Calculated properties

When an O atom (neighbours Ga at 1.87 Å (which has 3 O), Zn at 2.08 Å (4 O), In at 2.17 Å (5 O), Ga at 2.29 Å (5 O); 2.87 Å from the defect) at an O vacancy holding two H (charge 0; as two H on metals; the missing O was bonded to 3 Ga; nearest metals Ga at 2.1 Å, Ga at 2.3 Å, Ga at 2.9 Å, Zn at 3.0 Å and Ga at 3.2 Å) in amorphous mixed oxide of indium, gallium and zinc in the atomic proportions 1:4:1 is calculated with DFT-r2SCAN (remark: such values missed their lab check; a learned potential made the glass; includes a lasting rearrangement of the glass), the quadrupole coupling C_Q of ¹⁷O is 2.83 MHz and the field-gradient asymmetry η is 0.40. When an O atom (bonded to 2 Ga and 1 Zn; 3.82 Å from the defect) at an O vacancy with two H 2.2 and 4.7 Å away (charge +2; as one H on metal and a hydroxyl; the missing O was bonded to 2 In, 1 Ga and 1 Zn; the metals nearest to the vacant site are Zn at 2.0 Å, Ga at 2.1 Å, In at 2.5 Å, In at 2.9 Å and Ga at 3.2 Å) in amorphous mixed oxide of indium, gallium and zinc in the atomic proportions 1:2:1 is calculated with HSE06 on r²SCAN geometries (remark: such values missed their lab check; a learned potential made the glass), the quadrupole coupling C_Q of ¹⁷O is 5.28 MHz. We ran DFT-r2SCAN on an O atom (bonded to 1 In and 2 Ga; 3.85 Å from the defect) at an O vacancy holding two H (charge 0; as two H on metals; the missing O was bonded to 3 Ga; nearest metals Ga at 1.9 Å, Ga at 2.3 Å, Ga at 2.4 Å, Ga at 2.9 Å and Ga at 3.0 Å) in amorphous In-Ga oxide (In:Ga = 1:2) (remark: such values missed their lab check; a learned potential made the glass) and found that its quadrupole coupling C_Q of ¹⁷O is 5.24 MHz and its field-gradient asymmetry η is 0.11. When an O atom (bonded to 3 In; to 3 In and 1 Zn without the defect; 2.60 Å from the defect) at an O vacancy holding one H (charge -1; as H on metal; the missing O was bonded to 1 In and 2 Zn; nearest metals Zn at 1.8 Å, In at 2.4 Å, Zn at 2.4 Å, In at 3.4 Å and Zn at 3.7 Å) in amorphous In-Zn oxide (In:Zn = 1:1) is calculated with HSE06 on r²SCAN geometries (remark: such values missed their lab check; a learned potential made the glass; it may ionize in a larger cell; metals trap two of the electrons, and in HSE06 such forms are almost never as stable as charge +1), the quadrupole coupling C_Q of ¹⁷O is 5.96 MHz. We ran DFT-r2SCAN on an O atom (bonded to 3 Ga; 3.17 Å from the defect) at an O vacancy holding one H (charge -1; as H on metal; the missing O was bonded to 3 Ga; nearest metals Ga at 1.5 Å, Ga at 1.8 Å, Ga at 2.2 Å, Ga at 3.3 Å and Ga at 3.4 Å) in amorphous Ga2O3 (remark: such values missed their lab check; a learned potential made the glass; metals trap two of the electrons) and found that its quadrupole coupling C_Q of ¹⁷O is 5.76 MHz and its field-gradient asymmetry η is 0.15. We ran HSE06 on r²SCAN geometries on an O atom (neighbours Zn at 1.92 Å (which has 4 O), Zn at 1.93 Å (4 O), Zn at 1.96 Å (3 O), Zn at 1.97 Å (4 O); 2.51 Å from the defect) at an O vacancy holding two H (charge 0; as two H on metals; the missing O was bonded to 1 In and 3 Zn; nearest metals In at 2.0 Å, Zn at 2.1 Å, Zn at 2.1 Å, Zn at 2.3 Å and In at 3.3 Å) in amorphous ternary oxide containing indium and zinc in a mole ratio of 1 to 3 (remark: such values missed their lab check; a learned potential made the glass) and found that its quadrupole coupling C_Q of ¹⁷O is -0.93 MHz and its field-gradient asymmetry η is 0.26. When an O atom (neighbours Ga at 1.77 Å (which has 4 O), Ga at 1.82 Å (4 O); 3.6 Å from the defect) at an O vacancy with one H 2.1 Å away (charge -1; as H on metal; the missing O was bonded to 1 Ga and 2 Zn; the metals nearest to the vacant site are Zn at 1.4 Å, Ga at 1.6 Å, Zn at 2.8 Å, Zn at 3.4 Å and Zn at 3.6 Å) in amorphous InGaZnO4 is calculated with DFT-r2SCAN (remark: such values missed their lab check; a learned potential made the glass; metals trap two of the electrons, and in HSE06 such forms are almost never as stable as charge +1; the sign means little, as η is near 1), the quadrupole coupling C_Q of ¹⁷O is -4.69 MHz and the field-gradient asymmetry η is 0.93. When an O atom (bonded to 4 In; 2.99 Å from the defect) at interstitial H (charge -1; as a hydroxyl; nearest metals In at 2.6 Å, In at 2.6 Å, In at 2.8 Å, In at 2.9 Å and Zn at 2.9 Å) in amorphous mixed oxide of indium, gallium and zinc in the atomic proportions 10:1:1 is calculated with DFT-r2SCAN (remark: such values missed their lab check; a learned potential made the glass; metals trap two of the electrons, and in HSE06 such forms are almost never as stable as charge +1; includes a lasting rearrangement of the glass), the quadrupole coupling C_Q of ¹⁷O is 1.68 MHz and the field-gradient asymmetry η is 0.41.